Relaxed structures from a DFT study of these cases:
- a regular As-As bond with added H and OH near the interface of Al2O3 on As-terminated In0.5Ga0.5As(001)
- a regular As-As bond near the interface of Al2O3 on As-terminated In0.5Ga0.5As(001)

They can include metastable forms and reference structures, such as a clean host or a free molecule. Learned potentials proposed many of the starting structures, and made any amorphous part.

A periodic cell (Al58As56Ga24H6In24O82, charge -2), relaxed in r2SCAN:
250
Lattice="11.849 0 0 0 11.7451 0 -0.5169 -0.4714 31.2563" pbc="T T T"
As 0.886 0.693 0.21
As 7.973 2.103 0.213
As 4.143 4.707 0.2
As 8.106 7.729 0.255
As 10.631 4.815 0.404
H 5.248 5.731 0.407
As 0.657 6.483 0.505
As 3.437 9.316 0.62
As 9.596 9.688 0.626
In 11.79 2.73 1.547
In 5.768 8.705 1.542
In 5.723 2.914 1.643
Ga 2.622 11.438 1.583
Ga 8.518 0.007 1.704
Ga 2.617 5.698 1.888
Ga 8.989 5.916 1.856
In 11.678 8.592 1.879
As 4.097 1.281 2.967
As 10.071 1.367 3.087
As 7.369 4.393 3.088
As 4.176 7.166 3.165
As 7.248 10.167 3.167
As 1.414 4.09 3.27
As 1.379 10.113 3.291
As 10.123 7.265 3.501
Ga 8.676 2.811 4.549
Ga 2.844 2.697 4.644
Ga 2.798 8.615 4.648
In 5.643 11.645 4.606
In 11.567 11.6 4.65
In 5.705 5.691 4.674
Ga 8.635 8.736 4.739
In 11.716 5.619 4.754
As 7.307 1.343 6.04
As 1.414 1.27 6.083
As 4.16 4.174 6.131
As 10.015 4.201 6.118
As 1.445 7.17 6.134
As 7.279 7.205 6.124
As 4.121 10.119 6.095
As 10.018 10.159 6.173
Ga 8.643 -0.112 7.572
In 5.755 2.743 7.624
In 11.671 2.753 7.561
Ga 2.792 5.688 7.566
Ga 8.673 5.727 7.563
In 11.651 8.639 7.593
In 5.704 8.668 7.61
Ga 2.748 11.547 7.57
As 4.123 1.252 9.027
As 10.056 1.298 9.011
As 1.398 4.26 9.004
As 7.323 4.275 9.045
As 4.133 7.148 9.035
As 10.029 7.178 9.041
As 7.3 10.158 9.04
As 1.402 10.107 9.056
Ga 2.775 2.78 10.437
In 11.646 -0.152 10.52
Ga 8.716 2.789 10.454
In 11.643 5.709 10.51
Ga 2.761 8.596 10.508
Ga 8.663 8.68 10.507
In 5.71 5.71 10.563
In 5.688 11.55 10.57
As 7.347 1.344 11.903
As 1.368 1.416 11.917
As 4.136 4.152 11.963
As 10.068 4.194 11.953
As 1.448 7.093 11.964
As 7.275 7.238 11.985
As 4.125 10.019 11.992
As 10.081 10.1 11.964
Ga 2.729 -0.136 13.262
Ga 8.651 5.684 13.319
Ga 8.715 -0.091 13.364
In -0.137 8.58 13.401
In 5.798 2.759 13.47
Ga 2.857 5.633 13.497
In -0.163 2.841 13.553
In 5.655 8.569 13.657
As 4.159 1.184 14.745
As 10.053 7.068 14.747
As 1.164 10.415 14.688
As 7.381 10.249 14.805
As 7.265 4.402 14.925
As 9.954 1.455 14.956
As 3.845 7.243 15.025
As 1.399 4.254 15.122
Ga 8.81 8.714 16.073
Ga 2.8 2.488 16.303
In 11.363 -0.152 16.436
Ga 8.612 2.977 16.395
In 5.434 5.711 16.384
In 5.621 11.468 16.409
In -0.231 5.896 16.512
Ga 2.428 10.015 16.751
As 4.591 9.24 17.148
As 7.187 7.43 17.455
As 0.628 8.258 17.536
As 1.775 0.578 17.631
H 8.448 0.381 17.706
As 7.307 1.389 17.742
As 4.534 3.514 17.676
H 8.276 6.375 17.69
As 10.383 9.539 17.79
As 10.078 4.525 18.255
H 0.793 7.946 19.016
H 3.922 9.091 19.269
Al 3.051 3.944 19.42
O 1.446 4.655 19.768
O 9.581 -0.25 19.855
O 0.013 1.961 19.898
Al -0.122 3.75 19.88
O 6.898 5.82 19.863
Al 6.928 7.815 19.904
Al 1.583 1.012 20.018
Al 8.665 5.708 19.954
O 6.872 9.598 20.059
O 4.486 0.348 20.235
Al 7.423 1.71 20.189
O 4.035 9.402 20.189
Al 10.378 1.124 20.421
O 2.761 2.429 20.478
O 9.089 2.372 20.504
O 8.762 7.48 20.469
Al 8.22 10.657 20.5
O 3.853 5.112 20.589
Al 5.361 10.637 20.562
Al 4.477 1.918 20.789
O 6.073 2.762 20.755
Al 5.502 5.713 20.917
O 7.079 0.162 20.957
Al 2.152 5.794 21.065
O 1.066 -0.127 21.225
O 5.55 7.459 21.151
O 2.605 7.449 21.422
O 11.217 3.754 21.649
O 8.813 4.942 21.596
O 0.36 6.339 21.609
Al 9.77 8.266 21.753
Al 4.125 8.456 21.773
O -0.349 8.86 21.833
O 9.053 9.903 21.93
Al 9.337 3.297 22.05
O 10.472 0.919 22.244
O 4.896 10.097 22.217
Al 1.072 7.827 22.348
Al 0.636 10.371 22.308
O 6.271 5.072 22.43
O 4.368 2.631 22.518
Al 6.177 3.272 22.512
O 1.994 4.749 22.545
O 7.813 2.514 22.703
Al 0.189 4.969 22.659
Al 2.747 3.241 22.916
Al 7.932 5.829 22.882
O 1.926 9.414 22.974
Al 9.77 11.135 22.964
O 9.167 7.168 23.059
Al 11.431 1.975 23.333
O 1.291 2.393 23.37
O 4.077 7.766 23.648
O 10.11 3.073 23.74
O 11.34 10.763 23.706
Al 4.891 11.009 23.679
O 5.944 0.793 23.837
Al 7.558 1.41 24.048
O 8.545 -0.071 24.074
O 1.215 7.347 24.069
O 3.589 0.536 24.193
O 8.323 4.82 24.346
O -0.371 5.189 24.344
O 6.064 3.236 24.352
O 7 6.833 24.413
Al 4.673 1.961 24.509
Al 2.614 8.599 24.491
O 6.196 10.031 24.486
O 3.221 3.282 24.7
Al 5.274 7.199 24.782
Al 8.728 7.512 24.772
O 9.014 9.178 24.916
O 3.787 9.978 24.891
O -0.083 1.384 24.998
Al 9.947 4.406 24.978
Al 6.637 4.798 25.052
Al 7.805 10.345 25.072
Al -0.192 -0.323 25.32
Al 1.501 2.321 25.279
O 4.992 5.504 25.303
Al 0.792 6.18 25.309
Al 3.018 -0.319 25.693
O 7.952 1.693 25.8
Al 3.557 4.609 25.866
O 1.309 10.72 25.867
O 2.404 5.867 25.964
O 9.611 6.644 26
Al 5.342 9.862 26.057
O 2.451 1.254 26.35
O 4.959 1.991 26.321
O 0.953 3.586 26.314
O 5.297 8.096 26.334
O 2.23 8.421 26.273
O 10.316 0.013 26.478
O 9.872 3.481 26.487
Al 9.587 1.682 26.586
Al 6.597 2.415 26.703
O 6.826 4.183 26.705
O 7.096 10.289 26.7
O 0.289 6.729 26.926
O 4.405 11.112 26.933
Al 10.543 7.499 27.254
O 11.128 9.203 27.254
Al 1.119 9.52 27.283
O 3.477 3.833 27.499
Al 2.14 6.983 27.462
Al 3.518 2.009 27.576
Al 1.112 3.618 28.033
Al 10.634 10.79 27.97
Al 5.198 7.612 28.052
O 3.828 6.514 28.243
Al 9.701 3.701 28.319
Al 6.761 4.869 28.321
O 8.469 8.427 28.342
Al 7.716 9.991 28.317
O 9.416 1.912 28.37
O 6.933 2.037 28.373
O 6.596 6.601 28.442
O 0.485 11.085 28.35
O 1.788 8.449 28.627
O 1.868 2.098 28.68
O 11.36 4.077 28.735
O 1.679 5.28 28.731
O 9.077 11.093 28.744
Al 4.777 11.221 28.689
O 8.46 4.902 28.778
O 4.716 9.146 28.81
O 4.487 1.333 28.941
O 10.351 6.728 28.867
Al 3.612 4.888 28.992
Al 8.455 6.835 29.12
O 6.572 11.159 29.088
Al 8.028 0.81 29.174
O 5.442 4.104 29.199
O 2.997 11.039 29.234
Al 1.547 0.419 29.353
Al -0.071 5.714 29.362
Al 3.058 9.27 29.574
Al 5.725 2.367 29.664
H 9.529 9.391 30.457

A periodic cell (Al58As56Ga24H6In24O82, charge -1, net moment 1 μB), relaxed in r2SCAN:
250
Lattice="11.849 0 0 0 11.7451 0 -0.5169 -0.4714 31.2563" pbc="T T T"
As 0.911 0.714 0.22
As 7.969 2.095 0.248
As 4.143 4.715 0.203
As 8.114 7.724 0.269
As 10.643 4.827 0.407
H 5.248 5.739 0.404
As 0.667 6.493 0.502
As 3.46 9.332 0.618
As 9.598 9.688 0.642
In 5.786 8.711 1.543
In 11.805 2.745 1.554
Ga 2.643 11.45 1.587
Ga 8.525 0.006 1.727
In 5.723 2.933 1.665
Ga 2.624 5.711 1.896
Ga 9.001 5.925 1.865
In 11.688 8.6 1.883
As 4.105 1.294 2.984
As 10.085 1.378 3.094
As 7.382 4.406 3.1
As 4.188 7.183 3.17
As 7.252 10.171 3.185
As 1.423 4.105 3.282
As 1.393 10.124 3.29
As 10.136 7.275 3.51
Ga 8.689 2.822 4.555
In 5.653 11.658 4.615
Ga 2.854 2.713 4.652
In 5.716 5.708 4.677
Ga 2.81 8.634 4.652
Ga 8.649 8.748 4.745
In 11.585 11.613 4.65
In 11.726 5.633 4.763
As 7.319 1.355 6.047
As 1.423 1.287 6.094
As 4.17 4.192 6.138
As 10.024 4.216 6.129
As 1.46 7.185 6.138
As 7.291 7.219 6.131
As 4.125 10.144 6.11
As 10.033 10.175 6.176
Ga 8.656 -0.097 7.569
In 5.765 2.758 7.62
In 11.68 2.77 7.567
Ga 2.801 5.703 7.567
Ga 8.68 5.743 7.569
In 5.713 8.685 7.605
In 11.67 8.658 7.586
Ga 2.756 11.578 7.587
As 10.062 1.315 9.016
As 1.407 4.28 9.014
As 4.14 7.164 9.036
As 10.051 7.197 9.038
As 7.308 10.174 9.037
As 4.126 1.297 9.052
As 7.329 4.286 9.051
As 1.41 10.125 9.065
In 11.654 -0.131 10.517
Ga 2.777 2.826 10.472
Ga 8.721 2.801 10.454
In 11.645 5.717 10.514
Ga 2.775 8.614 10.5
Ga 8.683 8.701 10.484
In 5.705 5.715 10.553
In 5.696 11.571 10.558
As 1.373 1.431 11.924
As 7.34 1.368 11.905
As 7.32 7.219 11.943
As 4.122 4.228 12.025
As 10.076 4.199 11.96
As 1.431 7.139 11.969
As 4.133 10.036 11.983
As 10.072 10.13 11.958
Ga 2.725 -0.132 13.256
Ga 8.659 5.675 13.328
Ga 8.717 -0.056 13.358
In -0.175 8.602 13.399
In 5.784 2.774 13.47
Ga 2.771 5.712 13.537
In 5.737 8.583 13.548
In -0.155 2.853 13.559
As 4.152 1.181 14.738
As 1.112 10.456 14.665
As 10.05 7.066 14.755
As 7.409 10.236 14.782
As 7.272 4.384 14.93
As 9.953 1.472 14.967
As 3.992 7.301 15.038
As 1.399 4.272 15.146
Ga 8.812 8.707 16.083
Ga 2.811 2.48 16.309
In 5.62 11.409 16.331
Ga 8.579 2.943 16.415
In 5.476 5.671 16.415
In 11.328 -0.137 16.465
In 11.568 5.864 16.534
Ga 2.301 10.023 16.731
As 4.455 9.144 17.055
As 7.19 7.427 17.46
As 0.588 8.24 17.533
As 1.756 0.579 17.646
H 8.412 0.326 17.686
As 7.266 1.325 17.745
As 4.531 3.502 17.688
H 8.277 6.375 17.686
As 10.368 9.54 17.81
As 10.035 4.466 18.252
H 0.799 7.97 19.014
H 3.919 9.015 19.277
Al 3.031 3.932 19.426
O 9.525 -0.246 19.79
O 1.418 4.629 19.762
Al -0.147 3.703 19.881
O 6.865 5.804 19.851
Al 6.925 7.801 19.906
Al 1.577 0.995 20.044
O -0.008 1.914 19.952
Al 8.627 5.669 19.958
O 6.873 9.584 20.035
O 4.482 0.331 20.198
Al 7.42 1.665 20.205
O 4.069 9.394 20.157
O 8.76 7.441 20.429
Al 10.368 1.036 20.501
O 9.089 2.315 20.529
O 2.754 2.412 20.469
Al 8.222 10.638 20.507
O 3.832 5.105 20.585
Al 5.392 10.648 20.578
O 6.062 2.735 20.738
Al 4.467 1.893 20.782
Al 5.481 5.713 20.926
O 7.04 0.117 20.964
Al 2.128 5.785 21.06
O 5.544 7.457 21.143
O 1.125 -0.154 21.253
O 2.603 7.442 21.407
O 11.159 3.791 21.616
O 8.762 4.937 21.609
O 0.351 6.347 21.601
Al 9.814 8.225 21.675
Al 4.12 8.452 21.77
O -0.33 8.87 21.827
O 9.065 9.841 21.878
Al 9.317 3.294 22.025
O 4.878 10.093 22.211
O 10.49 0.737 22.285
Al 0.64 10.375 22.347
O 6.247 5.076 22.442
Al 1.079 7.825 22.354
O 4.348 2.622 22.504
Al 6.153 3.279 22.484
O 1.957 4.723 22.53
Al 0.154 4.968 22.641
O 7.786 2.538 22.684
Al 2.715 3.216 22.909
Al 7.924 5.873 22.909
O 9.274 7.143 23.011
O 1.934 9.392 22.99
Al 9.718 10.838 23.186
Al 11.404 1.838 23.347
O 1.255 2.365 23.374
O 4.09 7.759 23.636
O 10.092 2.989 23.697
Al 4.868 10.999 23.679
O 5.921 0.777 23.826
O 11.393 10.703 23.799
Al 7.517 1.457 24.043
O 8.514 0.006 24.068
O 1.219 7.307 24.065
O 3.566 0.522 24.19
O 7.069 7.011 24.247
O 6.068 3.185 24.337
O 11.435 5.163 24.337
O 8.312 4.843 24.386
Al 4.655 1.94 24.503
Al 2.624 8.569 24.499
O 6.185 10.04 24.49
Al 8.783 7.685 24.642
O 9.065 9.402 24.559
O 3.224 3.289 24.686
Al 5.349 7.218 24.722
Al 9.943 4.291 24.914
O 3.785 9.965 24.903
O -0.089 1.368 25.042
Al 6.648 4.688 25.079
Al 7.774 10.438 25.057
Al 1.487 2.325 25.28
O 5.068 5.513 25.265
Al 0.788 6.135 25.305
Al -0.167 -0.336 25.389
Al 3.029 -0.318 25.707
O 7.923 1.68 25.824
Al 3.598 4.627 25.84
O 2.422 5.863 25.947
O 1.341 10.729 25.927
O 9.544 6.944 25.991
Al 5.341 9.84 26.057
O 2.455 1.268 26.345
O 4.951 1.977 26.318
O 0.945 3.608 26.299
O 5.331 8.074 26.306
O 2.227 8.411 26.278
O 10.299 -0.006 26.504
O 9.864 3.458 26.467
Al 9.565 1.657 26.598
O 6.81 4.13 26.734
O 7.153 10.24 26.69
Al 6.579 2.363 26.759
O 0.28 6.713 26.911
O 4.437 11.117 26.924
Al 10.567 7.54 27.264
O 11.145 9.234 27.278
Al 1.139 9.524 27.309
O 3.503 3.849 27.476
Al 2.144 6.971 27.454
Al 3.513 2.028 27.572
Al 1.107 3.632 28.02
Al 5.216 7.601 28.03
Al 10.64 10.806 28.019
O 3.839 6.511 28.228
Al 9.702 3.698 28.308
Al 6.764 4.854 28.337
Al 7.717 10.005 28.345
O 9.408 1.916 28.376
O 6.926 2.036 28.426
O 6.607 6.587 28.433
O 8.449 8.454 28.428
O 0.487 11.108 28.38
O 1.796 8.439 28.635
O 1.873 2.12 28.672
O 11.357 4.086 28.722
O 1.682 5.287 28.716
Al 4.777 11.232 28.682
O 8.468 4.897 28.77
O 4.727 9.138 28.781
O 9.078 11.107 28.784
O 4.477 1.343 28.94
O 10.35 6.736 28.856
Al 3.62 4.891 28.984
Al 8.453 6.837 29.12
O 6.566 11.175 29.076
Al 8.03 0.817 29.215
O 5.439 4.105 29.218
O 3.003 11.035 29.215
Al 1.564 0.437 29.361
Al -0.074 5.721 29.356
Al 3.078 9.263 29.568
Al 5.702 2.369 29.704
H 9.526 9.394 30.474

A periodic cell (Al58As56Ga24H6In24O82), relaxed in r2SCAN:
250
Lattice="11.849 0 0 0 11.7451 0 -0.5169 -0.4714 31.2563" pbc="T T T"
As 0.926 0.73 0.231
As 7.94 2.074 0.245
As 4.128 4.703 0.204
As 8.117 7.735 0.266
As 10.648 4.827 0.405
H 5.237 5.726 0.399
As 0.67 6.495 0.5
As 3.473 9.348 0.633
As 9.604 9.696 0.64
In 11.806 2.75 1.567
In 5.797 8.715 1.554
Ga 2.653 11.461 1.602
Ga 8.524 0 1.743
In 5.722 2.934 1.68
Ga 2.624 5.707 1.906
Ga 9.008 5.93 1.863
In 11.696 8.605 1.884
As 4.114 1.294 3.008
As 10.089 1.376 3.108
As 7.391 4.406 3.11
As 4.193 7.182 3.179
As 7.263 10.163 3.209
As 1.425 4.103 3.3
As 1.402 10.123 3.302
As 10.147 7.275 3.512
Ga 8.697 2.82 4.572
In 5.667 11.656 4.636
Ga 2.861 2.71 4.671
In 5.726 5.708 4.688
Ga 2.819 8.63 4.669
In 11.596 11.61 4.664
In 11.731 5.635 4.776
Ga 8.665 8.739 4.763
As 1.44 1.277 6.12
As 7.337 1.347 6.075
As 4.141 10.138 6.135
As 4.187 4.185 6.158
As 10.037 4.212 6.152
As 1.473 7.171 6.162
As 7.31 7.207 6.155
As 10.056 10.163 6.199
Ga 8.686 -0.105 7.59
In 5.782 2.755 7.643
In 11.695 2.761 7.585
Ga 2.816 5.685 7.59
Ga 8.695 5.731 7.598
In 11.688 8.642 7.612
In 5.738 8.683 7.623
Ga 2.778 11.57 7.617
As 10.086 1.307 9.049
As 4.168 7.151 9.05
As 4.16 1.285 9.094
As 1.431 4.251 9.052
As 7.353 4.267 9.093
As 10.071 7.179 9.079
As 1.435 10.106 9.096
As 7.348 10.158 9.065
In 11.674 -0.153 10.537
Ga 2.794 2.791 10.516
Ga 8.752 2.788 10.502
In 11.661 5.683 10.541
Ga 2.817 8.598 10.514
Ga 8.707 8.684 10.527
In 5.725 5.708 10.571
In 5.771 11.58 10.585
As 1.405 1.369 11.976
As 7.401 1.356 11.988
As 10.109 4.172 12.024
As 1.446 7.134 11.975
As 7.336 7.197 11.99
As 4.203 10.028 11.987
As 10.086 10.133 12.009
As 4.151 4.209 12.051
Ga 2.814 -0.165 13.285
Ga 8.689 5.67 13.374
In -0.129 8.63 13.409
Ga 8.774 -0.066 13.467
In 5.819 2.773 13.513
Ga 2.74 5.657 13.498
In -0.142 2.768 13.601
In 5.791 8.616 13.575
As 4.163 1.212 14.788
As 10.103 7.078 14.768
As 1.36 10.294 14.752
As 7.45 10.224 14.9
As 7.33 4.354 14.988
As 4.038 7.15 14.969
As 10.131 1.315 15.133
As 1.426 4.224 15.14
Ga 8.982 8.749 16.163
Ga 2.675 8.878 16.218
Ga 2.836 2.524 16.404
Ga 8.672 2.874 16.436
In 5.622 11.472 16.37
In 5.58 5.683 16.53
In 11.515 5.704 16.497
In -0.08 -0.218 16.625
As 7.33 7.455 17.478
As 0.717 7.932 17.485
As 4.669 9.287 17.581
H 8.4 6.383 17.719
H 8.379 0.299 17.765
As 2.1 0.64 17.822
As 7.272 1.338 17.773
As 4.561 3.54 17.785
As 10.664 9.461 17.889
As 9.982 4.42 18.262
H 1.136 7.733 18.926
H 3.563 10.718 19.157
O 4.223 10.008 19.301
Al 2.976 3.999 19.445
O 9.555 -0.259 19.754
O 1.37 4.7 19.753
Al -0.178 3.74 19.88
O 6.832 5.89 19.861
Al 6.918 7.843 19.879
O -0.033 1.955 20.005
Al 8.6 5.709 19.958
Al 1.565 1.101 20.131
O 6.865 9.617 20.056
Al 7.408 1.74 20.214
O 8.748 7.478 20.437
O 4.432 0.451 20.46
Al 10.355 1.041 20.5
O 9.087 2.324 20.53
Al 8.242 10.662 20.492
Al 5.464 10.795 20.547
O 3.783 5.197 20.577
O 2.701 2.572 20.684
O 6.081 2.843 20.732
Al 4.465 2.066 20.816
O 7.031 0.149 20.908
Al 5.435 5.78 20.909
O 5.414 7.552 21.048
Al 2.087 5.875 21.052
O 1.145 -0.105 21.301
O 2.591 7.552 21.409
O 11.115 3.888 21.593
O 8.709 4.966 21.602
O 0.34 6.425 21.602
Al 9.808 8.262 21.678
O -0.348 8.929 21.854
O 9.049 9.876 21.875
Al 9.308 3.333 22.015
Al 4.11 8.353 21.996
O 4.712 10.05 22.044
O 10.477 0.739 22.279
O 6.213 5.172 22.436
Al 1.041 7.883 22.4
Al 0.623 10.43 22.387
O 4.389 2.743 22.53
Al 6.168 3.371 22.489
O 1.941 4.806 22.517
Al 0.139 5.024 22.634
O 7.772 2.568 22.659
Al 2.676 3.248 22.765
Al 7.913 5.92 22.923
O 9.277 7.173 23.01
O 1.898 9.419 23.046
Al 9.698 10.86 23.205
Al 11.389 1.851 23.339
O 1.213 2.442 23.313
Al 4.781 11.011 23.572
O 10.079 3.008 23.675
O 4.078 7.734 23.705
O 5.866 0.785 23.752
O 11.372 10.742 23.826
O 8.451 0.04 24.016
Al 7.453 1.498 24.027
O 3.513 0.545 24.121
O 1.204 7.316 24.095
O 7.07 7.076 24.239
O 6.101 3.181 24.334
O 11.411 5.189 24.325
Al 4.613 1.972 24.444
O 8.297 4.873 24.388
O 6.116 10.043 24.378
O 9.034 9.451 24.529
O 3.188 3.322 24.632
Al 8.787 7.73 24.64
Al 2.563 8.587 24.562
Al 5.368 7.204 24.778
O 3.746 9.989 24.849
Al 9.935 4.3 24.903
O -0.057 1.407 25.018
Al 7.699 10.465 24.97
Al 6.663 4.663 25.117
Al 1.498 2.402 25.219
O 5.092 5.502 25.278
Al 0.793 6.095 25.326
Al -0.161 -0.281 25.404
Al 2.999 -0.279 25.669
O 7.877 1.674 25.819
Al 3.583 4.634 25.818
O 2.453 5.914 25.944
O 1.333 10.753 25.935
O 9.543 6.983 25.981
Al 5.297 9.868 25.989
O 0.949 3.698 26.245
O 2.434 1.316 26.291
O 4.918 1.995 26.27
O 5.306 8.108 26.311
O 2.221 8.45 26.323
O 10.293 0.043 26.492
O 9.838 3.463 26.453
Al 9.508 1.673 26.608
O 7.095 10.261 26.606
Al 6.536 2.351 26.768
O 6.808 4.114 26.761
O 0.28 6.718 26.913
O 4.397 11.132 26.88
Al 10.572 7.559 27.256
O 11.131 9.257 27.271
Al 1.124 9.566 27.343
Al 3.481 2.046 27.542
O 3.487 3.867 27.458
Al 2.13 6.993 27.477
Al 1.087 3.667 27.982
Al 5.194 7.63 28.043
Al 10.609 10.829 28
O 3.822 6.537 28.248
Al 9.677 3.716 28.307
Al 7.675 10.026 28.269
O 9.363 1.939 28.379
O 6.881 2.036 28.434
Al 6.744 4.861 28.356
O 6.579 6.596 28.427
O 8.397 8.475 28.386
O 0.451 11.138 28.378
O 1.834 2.141 28.626
Al 4.736 11.23 28.645
O 11.337 4.113 28.687
O 1.669 5.303 28.706
O 1.759 8.454 28.664
O 9.033 11.122 28.732
O 8.452 4.922 28.771
O 10.332 6.767 28.849
O 4.692 9.169 28.778
O 4.436 1.349 28.907
Al 3.602 4.903 28.979
O 6.53 11.184 29.017
Al 8.431 6.867 29.103
Al 7.982 0.815 29.209
O 5.409 4.111 29.218
O 2.962 11.045 29.186
Al 1.539 0.466 29.352
Al -0.096 5.739 29.352
Al 3.05 9.282 29.583
Al 5.651 2.368 29.706
H 9.513 9.419 30.467
